Q: What does r2SCAN+rVV10 give for orthorhombic Sb4S5Cl2 (Pnma)?
A: The total magnetic moment per atom is 0.00 μB/atom.

Task: estimate the DFT-r2SCAN result for orthorhombic CdGaSbS (Pmm2).
Answer: total magnetic moment per atom 0.00 μB/atom

Q: What does r2SCAN+rVV10 give for monoclinic CdSnSbP (Cc)?
A: The total magnetic moment per atom is 0.00 μB/atom.

Task: estimate the DFT-r2SCAN result for CeThN2 (R-3m) (remark: the magnetic order is undecided).
Answer: total magnetic moment per atom 0.00 μB/atom

Q: What does DFT-r2SCAN give for monoclinic rubidium aluminum oxide (Rb3AlO3) (C2/m)?
A: The total magnetic moment per atom is 0.00 μB/atom.

Task: estimate the r2SCAN+rVV10 result for AgIn2AsSe2 (I-4m2).
Answer: total magnetic moment per atom 0.00 μB/atom

Task: estimate the DFT-r2SCAN result for cubic Ta-Cr-Os compound Ta2CrOs (Fm-3m).
Answer: total magnetic moment per atom 0.00 μB/atom

Task: estimate the DFT-r2SCAN result for tetragonal zirconium nickel phosphide (ZrNiP2) (P4/nmm).
Answer: total magnetic moment per atom 0.00 μB/atom

Q: What does DFT-r2SCAN give for orthorhombic yttrium iridium silicide (Y2Ir2Si) (Immm)?
A: The total magnetic moment per atom is 0.00 μB/atom.

Q: What does DFT-r2SCAN give for orthorhombic sodium calcium vanadium oxide (NaCaVO4) (Cmcm)?
A: The total magnetic moment per atom is 0.00 μB/atom.

Q: What does DFT-r2SCAN give for monoclinic Ti4CO5 (C2/m)?
A: The total magnetic moment per atom is 0.00 μB/atom.

Q: What does DFT-r2SCAN give for monoclinic titanium vanadium carbide (TiV2C3) (C2/m)?
A: The total magnetic moment per atom is 0.00 μB/atom.